Within DFT (PBE), Cd5Zn3S7Se [R3m] is found to have a crystal density of 4.542 g/cm³, an average nearest-neighbour interatomic distance of 2.462 Å, a lattice parameter a of 4.084 Å, a lattice parameter c of 80.61 Å and an average distance from the Zn site to its 4 nearest neighbors of 2.439 Å.